Compound & Case & Functional & Remark & Result \\
\hline
Al segregant at the N-terminated Mo(110)/WC-type TaN(0001) coincidence interface & one solute per 1.05 nm² of interface, lattice-matched at 15:14 surface cells with a 0.4° twist, mismatch strain of 1.4% and -0.7% taken up by TaN & DFT (r2SCAN) & not checked against measurements; an idealized interface, with no sites tried inside the TaN; the fracture surfaces are metastable & E_seg^FS, solute from a bulk substitutional site in Mo to the TaN fracture surface (negative = binding) -1.48 eV \\
As at a Σ3(110) twist GB in bcc Mo & 1 solute atom per 0.84 nm² & DFT (r2SCAN) & not checked against measurements & E(solute at its most stable site on either fracture surface) − E(solute on a substitutional site in bulk Mo) -2.69 eV \\
Sn at the coincidence interface between Mo(110) and bilayer graphene & area per solute 1.12 nm², commensurate at 16:22 surface cells, twist angle of 6.2°, in-plane strains of -0.1% and -2.6% in the graphene & r²SCAN+rVV10 & not checked against measurements; an idealized interface, with no sites tried inside the graphene & free-surface segregation energy in molybdenum, solute on the Mo fracture surface, referenced to a bulk substitutional site (negative if bound) -2.52 eV \\